DFT results

| Formula | Symmetry | Case | Theory | Remark | Result | experiment |
|---|---|---|---|---|---|---|
| potassium silver hydride (KAgH$_3$) | I4/mmm, no. 139 | - | GGA-PBEsol | - | mean atomic volume 12.5 Å³/atom | - |
| Bi1 Cs3 Cu1 Rb2 Sb1 | R3m, no. 160 | at 2 GPa | HSE | - | computed VBM–CBM gap 1.68 eV | - |
| sodium bismuth titanium oxide (NaBiTi$_2$O$_6$) | P4mm, no. 99 | - | HISS | - | shear sound speed (polycrystalline) 2.622 km/s; Debye temperature derived from elastic moduli 374.0 K | - |
| tantalum nitride (Ta$_2$N) | P$\bar{3}$1m, no. 162 | -2.4% uniaxial strain along [1-100] | r²SCAN | doubtful | energy relative to the unstrained structure 8.603 meV per atom | - |
| tin bismuth selenide (SnBiSe$_3$) | R$\bar{3}$, no. 148 | +1.6% biaxial strain in the (0001) plane | HSE06+D3 | - | lattice strain perpendicular to the (0001) planes -1.434 % | - |
| intermetallic Ta$_2$Pt | I4/mcm, no. 140 | - | GGA-PBEsol | - | density of states N(E) averaged over approximately E$_F$ ± 0.2 eV 0.720 states/eV per atom | - |
| C4H4GaI3N2 | P-1 | - | optPBE-vdW | - | computed VBM–CBM gap 2.15 eV | - |
| beta-Ga$_2$Se$_3$ | - | +2% uniaxial strain along [001], other dimensions held | TASK | - | computed direct band gap 2.315 eV | unstrained Ga2Se3 (β, Cc): band gap = 1.98 eV (300 K, electrical) |